DFT results

When LaTaO2Se2 (R-3m) is calculated with DFT-PBE (remark: doubtful: it includes the strain energy of another functional's geometry), the E_form is -1.61 eV atom⁻¹.
We ran DFT-PBE on VRu3B4 (P63/m) and found that its E_form is -0.26 eV atom⁻¹.
We ran DFT-PBEsol on TiMo2SiC4 (P3m1) (P3m1 ordering, 10% unlike pairs) and found that its E_form is 0.22 eV atom⁻¹.
When Ge3SiC4 (P3m1) is calculated with DFT-PBEsol (remark: doubtful: it includes the strain energy of another functional's geometry), the E_form is 0.80 eV atom⁻¹.
We ran MACE-MPA-0 (machine-learned potential) on Ti2NbAl9 (C2/m) and found that its E_form is -0.42 eV atom⁻¹.
When PbSnO2 (P4mm) is calculated with DFT (LDA), the E_form is -1.44 eV atom⁻¹.
When an isolated sheet of ZrSnTe4 is calculated with PET-OMat-S (machine-learned potential), the E_form is -0.48 eV atom⁻¹.
When ZrHfS4 (P4/mmm) is calculated with DFT-r2SCAN (remark: doubtful: it includes the strain energy of another functional's geometry), the E_form is -1.47 eV atom⁻¹.
When RbH2PO4 (P21/m) is calculated with DFT-PBE, the E_form is -1.82 eV atom⁻¹. In the lab, RbH2PO4 (I-42d) shows a formation enthalpy of -1562.9 kJ/mol (298 K).
When W3MoSe6Te2 (Pmm2) is calculated with r2SCAN+rVV10 (remark: doubtful: it includes the strain energy of another functional's geometry), the E_form is -0.49 eV atom⁻¹.
We ran DFT-PBE on TiMoC (P3m1) (remark: doubtful: it includes the strain energy of another functional's geometry) and found that its E_form is -0.49 eV atom⁻¹.
We ran DFT-r2SCAN on NiAs-type VS (P63/mmc) and found that its E_form is -1.01 eV atom⁻¹. In the lab, it shows a formation enthalpy of -188 kJ/mol (B8, 298 K).